DFT results

Calculations on the (100) face of NpNi₂Ge₂ (I4/mmm, tetragonal) (8.0 Å thick film) with rVV10 (remark: not the ground state) yield a surface energy per unit area of 1.48 J m⁻².
Calculations on the (010) face of WIrCo₂ (Cmcm, orthorhombic) (8.9 Å thick film) with PBEsol yield a work function Φ of 5.16 eV.
Calculations on the (100) surface of Mn2CoNi (I-4m2) (5.2 Å film) with PBEsol (remark: doubtful) yield a surface energy per unit area of 3.01 J m⁻².
With LAK, we obtain for Hf_Ti in C15 TiCr₂ (sublattice concentration 1/8) an electronic density of states near the Fermi level (within about 0.4 eV) of 0.571 states/eV per atom.
With HSE06, we obtain for Mo_Cr in Cu₄CrSe₄ (I4̄2m, tetragonal) (sublattice concentration 1/4) a total magnetic moment per cell of 8 Bohr magnetons and a maximum site-projected spin moment of 3.209 Bohr magnetons.
With rMS-RPBEl, we obtain for Hᵢ (q = 0) in TaVRh₆ (P4/mmm, tetragonal) (32 atoms per supercell) an electronic density of states near the Fermi level (within about 0.4 eV) of 0.545 states/eV per atom.
Calculations on the (001) face of VFe₂Pt₂ (C2/m, monoclinic) (8.5 Å thick film) with r2SCAN (remark: doubtful) yield a magnetic moment per atom of 0.89 μ_B/atom.
With optB88-vdW, we obtain for Pb₄Cd₂Se₅Te (P3̄m1, trigonal) a mean atomic volume of 29.4 Å3/atom.
Calculations on a two-dimensional crystal of Ti₂SiAsTe₂ (P4̄m2, tetragonal) (1-layer) with r²SCAN-L yield a work function Φ of 4.71 eV.
Calculations on ScAu₈Ga₂ (C2/m, monoclinic) with PET-OMat-S (machine-learned potential) yield a heat of formation of -0.31 eV/atom.
With r2SCAN, we obtain for Ti5Se4 (I4/m) a heat of formation of -1.18 eV/atom.
With HSEsol, we obtain for Al_As in LaPtAs (P6₃/mmc, hexagonal) (sublattice concentration 1/12) an electronic density of states near the Fermi level (within about 0.4 eV) of 0.232 states/eV per atom.